Simulation summary

formula; symmetry; case; theory; remark; result
BaCa2Ti2H14; I4/mmm; holes; HSE06 + spin-orbit coupling; -; "thermopower at 300 K for a doping level of 1e+18 cm⁻³ 594 uV/K; thermopower at 300 K for a doping level of 1e+19 cm⁻³ 396 uV/K; thermopower at 300 K for a doping level of 1e+20 cm⁻³ 198 uV/K; thermopower at 300 K for a doping level of 1e+21 cm⁻³ 38 uV/K"
ordered Mg0.75Cd0.25Se; P-43m; positive charge carriers (holes); HSE06 + spin-orbit coupling; -; "thermopower at 300 K for a doping level of 1e+18 cm⁻³ 576 uV/K; thermopower at 300 K for a doping level of 1e+19 cm⁻³ 379 uV/K; thermopower at 300 K for a doping level of 1e+20 cm⁻³ 193 uV/K; thermopower at 300 K for a doping level of 1e+21 cm⁻³ 68 uV/K"
BaAg2Hg2O4; P4/nbm; positive charge carriers (holes); r²SCAN + spin-orbit coupling; -; "thermopower at 300 K for a doping level of 1e+18 cm⁻³ 562 uV/K; thermopower at 300 K for a doping level of 1e+19 cm⁻³ 365 uV/K; thermopower at 300 K for a doping level of 1e+20 cm⁻³ 180 uV/K; thermopower at 300 K for a doping level of 1e+21 cm⁻³ 58 uV/K"
Y3Ga5TiO14; P321; mobile electrons; r²SCAN + spin-orbit coupling; -; "thermopower at 300 K for a doping level of 1e+18 cm⁻³ -684 uV/K; thermopower at 300 K for a doping level of 1e+19 cm⁻³ -486 uV/K; thermopower at 300 K for a doping level of 1e+20 cm⁻³ -288 uV/K; thermopower at 300 K for a doping level of 1e+21 cm⁻³ -85 uV/K"
Ca2Ga2GeO7; P2_1; mobile electrons; r²SCAN + spin-orbit coupling; -; "thermopower at 300 K for a doping level of 1e+18 cm⁻³ -377 uV/K; thermopower at 300 K for a doping level of 1e+19 cm⁻³ -189 uV/K; thermopower at 300 K for a doping level of 1e+20 cm⁻³ -57 uV/K"
La2GaN3; C2/c; electrons; HSE06 + spin-orbit coupling; -; "thermopower at 300 K for a doping level of 1e+18 cm⁻³ -523 uV/K; thermopower at 300 K for a doping level of 1e+19 cm⁻³ -329 uV/K; thermopower at 300 K for a doping level of 1e+20 cm⁻³ -162 uV/K; thermopower at 300 K for a doping level of 1e+21 cm⁻³ -56 uV/K"
KAuO2; Pmmm; positive charge carriers (holes); HSE06 + spin-orbit coupling; -; "thermopower at 300 K for a doping level of 1e+18 cm⁻³ 586 uV/K; thermopower at 300 K for a doping level of 1e+19 cm⁻³ 389 uV/K; thermopower at 300 K for a doping level of 1e+20 cm⁻³ 205 uV/K; thermopower at 300 K for a doping level of 1e+21 cm⁻³ 102 uV/K"
BiAl2Se4; P4/nnc; positive charge carriers (holes); r²SCAN + spin-orbit coupling; -; "thermopower at 300 K for a doping level of 1e+18 cm⁻³ 713 uV/K; thermopower at 300 K for a doping level of 1e+19 cm⁻³ 515 uV/K; thermopower at 300 K for a doping level of 1e+20 cm⁻³ 318 uV/K; thermopower at 300 K for a doping level of 1e+21 cm⁻³ 128 uV/K"
GeO2; Ama2; mobile electrons; r²SCAN + spin-orbit coupling; -; "thermopower at 300 K for a doping level of 1e+18 cm⁻³ -402 uV/K; thermopower at 300 K for a doping level of 1e+19 cm⁻³ -212 uV/K; thermopower at 300 K for a doping level of 1e+20 cm⁻³ -68 uV/K"
CaCl2; P42/mnm; holes; r²SCAN + spin-orbit coupling; -; "thermopower at 300 K for a doping level of 1e+18 cm⁻³ 591 uV/K; thermopower at 300 K for a doping level of 1e+19 cm⁻³ 393 uV/K; thermopower at 300 K for a doping level of 1e+20 cm⁻³ 204 uV/K; thermopower at 300 K for a doping level of 1e+21 cm⁻³ 70 uV/K"
RbK2PdF5; P4/mbm; mobile electrons; r²SCAN + spin-orbit coupling; The electrons are so heavy that they may hop rather than move in bands, which the calculation assumes; "thermopower at 300 K for a doping level of 1e+18 cm⁻³ -811 uV/K; thermopower at 300 K for a doping level of 1e+19 cm⁻³ -613 uV/K; thermopower at 300 K for a doping level of 1e+20 cm⁻³ -414 uV/K; thermopower at 300 K for a doping level of 1e+21 cm⁻³ -209 uV/K"
AgB4O6F; C2; positive charge carriers (holes); r²SCAN + spin-orbit coupling; The holes are so heavy that they may hop rather than move in bands, which the calculation assumes; "thermopower at 300 K for a doping level of 1e+18 cm⁻³ 816 uV/K; thermopower at 300 K for a doping level of 1e+19 cm⁻³ 617 uV/K; thermopower at 300 K for a doping level of 1e+20 cm⁻³ 419 uV/K; thermopower at 300 K for a doping level of 1e+21 cm⁻³ 220 uV/K"